Task: estimate the LDA result for Mg3BN3 [No. 123] (-3% biaxial strain in the (001) plane).
Answer: elastic strain energy 19.62 meV/atom and direction-averaged in-plane stress σip (positive for tension) -10.63 GPa

Q: What does PBEsol give for LuAgSSe [No. 166] (-1.5% biaxial strain in the (11-20) plane)?
A: The elastic strain energy is 2.004 meV/atom and the direction-averaged in-plane stress σip (positive for tension) is -0.996 GPa.

Q: What does PET-OMAD-S+D3(BJ) (machine-learned potential) give for chalcopyrite AgGaTe2 (+2.4% shear strain between [100] and [001])?
A: The elastic strain energy is 1.278 meV/atom and the shear component of the stress tensor is 0.580 GPa.

Task: estimate the r²SCAN result for MgZnO2 [P-3m1] (+1% uniaxial strain along [0001]).
Answer: elastic strain energy 0.858 meV/atom and uniaxial tensile stress (negative in compression) 3.009 GPa

Task: estimate the LDA result for Cs2PoBrCl5 [No. 107] (+1% biaxial strain in the (100) plane).
Answer: elastic strain energy 0.635 meV/atom and direction-averaged in-plane stress σip (positive for tension) 0.334 GPa

Q: What does r²SCAN give for GaAlS2Se [Cm] (+1.2% uniaxial strain along [010])?
A: The elastic strain energy is 0.957 meV/atom and the uniaxial tensile stress (negative in compression) is 1.158 GPa.

Q: What does PET-OMat-S (machine-learned potential) give for NbTaMo4 [No. 65] (+1.5% shear strain between [100] and [001])?
A: The elastic strain energy is 1.392 meV/atom and the shear component of the stress tensor is 1.802 GPa.

Q: What does r2SCAN+D3(BJ) give for Zr2PbGeS6Se2 [No. 8] (+1% biaxial strain in the (100) plane)?
A: The elastic strain energy is 1.231 meV/atom and the direction-averaged in-plane stress σip (positive for tension) is 0.837 GPa.

Task: estimate the CHGNet 0.3.0 (machine-learned potential) result for Sc2GaN3 [No. 71] (+2.4% biaxial strain in the (001) plane, other dimensions held).
Answer: elastic strain energy 15.03 meV/atom and direction-averaged in-plane stress σip (positive for tension) 8.805 GPa

Task: estimate the HSE06 result for Heusler MnCo2Sn (-3% biaxial strain in the (001) plane) (remark: doubtful).
Answer: elastic strain energy 14.80 meV/atom and direction-averaged in-plane stress σip (positive for tension) -4.408 GPa

Q: What does PBEsol give for cinnabar-type CdTe [No. 152] (+1% uniaxial strain along [1-100])?
A: The elastic strain energy is 0.328 meV/atom and the uniaxial tensile stress (negative in compression) is 0.428 GPa.

Task: estimate the rev-vdW-DF2 result for Hg2SeTe [No. 156] (+2.25% uniaxial strain along [1-100], other dimensions held).
Answer: elastic strain energy 2.589 meV/atom and uniaxial tensile stress (negative in compression) 1.138 GPa

Q: What does r²SCAN give for SnGe2Si5 [No. 25] (-1.2% biaxial strain in the (100) plane)?
A: The elastic strain energy is 3.831 meV/atom and the direction-averaged in-plane stress σip (positive for tension) is -2.315 GPa.

Task: estimate the PET-OMAD-S (machine-learned potential) result for Y3GaSe2 [Immm] (-1% biaxial strain in the (001) plane).
Answer: elastic strain energy 1.862 meV/atom and direction-averaged in-plane stress σip (positive for tension) -1.258 GPa

Q: What does PBEsol give for CsPbCO3F [No. 187] (+1.5% biaxial strain in the (0001) plane, other dimensions held)?
A: The elastic strain energy is 2.164 meV/atom and the direction-averaged in-plane stress σip (positive for tension) is 1.613 GPa.

Task: estimate the r2SCAN+SOC result for GeO2 [No. 46] (-1% uniaxial strain along [100]).
Answer: elastic strain energy 0.273 meV/atom and uniaxial tensile stress (negative in compression) -0.440 GPa

Task: estimate the r²SCAN result for Ca3AlO [No. 221] (+1% uniaxial strain along [110]) (remark: doubtful: the k-mesh, or the interpolation on it, may be too coarse).
Answer: elastic strain energy 0.618 meV/atom and uniaxial tensile stress (negative in compression) 0.901 GPa

Task: estimate the BEEF-vdW result for hexagonal LiO [P63/mmc] (+2% biaxial strain in the (11-20) plane, other dimensions held).
Answer: elastic strain energy 2.921 meV/atom and direction-averaged in-plane stress σip (positive for tension) 3.296 GPa

Task: estimate the r2SCAN+rVV10 result for Cu2CdSnSSe3 [Cm] (+1% uniaxial strain along [010]).
Answer: elastic strain energy 0.499 meV/atom and uniaxial tensile stress (negative in compression) 0.683 GPa

Q: What does GFN1-xTB (tight binding) give for InGaN2 [No. 115] (-2% biaxial strain in the (100) plane)?
A: The elastic strain energy is 6.080 meV/atom and the direction-averaged in-plane stress σip (positive for tension) is -3.356 GPa.

Task: estimate the r²SCAN result for KNaMg2Si4O10F2 [C2/m] (-3% uniaxial strain along [100]).
Answer: elastic strain energy 7.410 meV/atom and uniaxial tensile stress (negative in compression) -6.493 GPa

Q: What does PET-MAD-S 1.6 (machine-learned potential) give for Rh7Ga [Fm-3m] (+0.8% uniaxial strain along [001])?
A: The elastic strain energy is 0.609 meV/atom and the uniaxial tensile stress (negative in compression) is 1.810 GPa.

Task: estimate the PET-OMAD-S (machine-learned potential) result for SrYScTe4 [P2/m] (+2.4% biaxial strain in the (001) plane).
Answer: elastic strain energy 7.245 meV/atom and direction-averaged in-plane stress σip (positive for tension) 1.360 GPa

Task: estimate the HSE12s result for hcp Au [P63/mmc] (+0.5% uniaxial strain along [11-20]) (remark: doubtful: the k-mesh, or the interpolation on it, may be too coarse).
Answer: elastic strain energy 0.028 meV/atom and uniaxial tensile stress (negative in compression) -0.074 GPa

Task: estimate the r2SCAN+rVV10 result for scheelite-type ScVO4 [No. 88] (-1.5% biaxial strain in the (001) plane).
Answer: elastic strain energy 5.587 meV/atom and direction-averaged in-plane stress σip (positive for tension) -5.883 GPa

Q: What does PBEsol give for Sr2CdAsSb [No. 36] (+1.5% biaxial strain in the (010) plane)?
A: The elastic strain energy is 3.362 meV/atom and the direction-averaged in-plane stress σip (positive for tension) is 1.163 GPa.

Task: estimate the SevenNet-0 (machine-learned potential) result for Mn3FeAl4 [No. 123] (+1.5% biaxial strain in the (110) plane).
Answer: elastic strain energy 4.377 meV/atom and direction-averaged in-plane stress σip (positive for tension) 3.527 GPa

Task: estimate the SevenNet-0 (machine-learned potential) result for BiSbO3 [No. 33] (+1.5% uniaxial strain along [100]).
Answer: elastic strain energy 0.552 meV/atom and uniaxial tensile stress (negative in compression) 0.644 GPa

Task: estimate the rigid-ion Morse (force field) result for Mg2ZnO3 [P-6m2] (+1% biaxial strain in the (0001) plane).
Answer: elastic strain energy 1.800 meV/atom and direction-averaged in-plane stress σip (positive for tension) 2.526 GPa

Q: What does PET-OMat-S (machine-learned potential) give for chalcopyrite AgGaS2 [I-42d] (+3% biaxial strain in the (110) plane)?
A: The elastic strain energy is 12.36 meV/atom and the direction-averaged in-plane stress σip (positive for tension) is 2.897 GPa.

Task: estimate the LDA result for TlSiS3 [No. 162] (+1.5% biaxial strain in the (0001) plane).
Answer: elastic strain energy 3.711 meV/atom and direction-averaged in-plane stress σip (positive for tension) 1.894 GPa

Task: estimate the r2SCAN+D3(BJ) result for Zn2SiGeSe6 [No. 146] (-0.75% uniaxial strain along [0001]).
Answer: elastic strain energy 0.142 meV/atom and uniaxial tensile stress (negative in compression) -0.276 GPa